DFT results

PET-OMAD-S (machine-learned potential) predicts that L12 Pd3Au (Pm-3m) (-1% biaxial strain in the (110) plane) has a lowest q = 0 optical phonon frequency ν_opt (minus sign if imaginary) of 128.2 cm-1.

PET-OMAD-S (machine-learned potential) predicts that AlGaSb2 (#156) has a lowest q = 0 optical phonon frequency ν_opt (minus sign if imaginary) of 43.50 cm-1.